DFT results

| crystal | space group | case | functional | result |
|---|---|---|---|---|
| KInC2O6 | #148 | - | SevenNet-0 (machine-learned potential) | volume per atom 13.9 Å3/atom |
| In2Ga2PAs3 | #160 | (10-10) in-plane biaxial strain of +3% | DFT-r2SCAN | frequency of the lowest Γ-point optical mode (negative values denote imaginary frequencies) 40.55 cm-1 |
| TiTaZnC | #160 | - | DFT-PBEsol | formation energy per atom -0.51 eV per atom |
| MgBeCu2F8 | P-1 | - | DFT-PBEsol | G_VRH 39.04 GPa; Young's modulus (Voigt–Reuss–Hill average) 101.3 GPa; highest zone-center phonon frequency of the computed cell 608.7 cm-1; max. atomic spin moment ms 0.764 Bohr magnetons; ν_VRH 0.298; polycrystalline longitudinal sound velocity 5.668 km s⁻¹ |